Calculated properties

When RhAl (space group Pm$\bar{3}$m, no. 221) (under uniaxial tension along [111], all other stress components relaxed) is calculated with r2SCAN, the d(Rh–Al) of the most stretched bond at tensile strain ε = 12.5% is 2.900 angstrom and the d(Rh–Al) of the most stretched bond at tensile strain ε = 15% is 2.964 angstrom.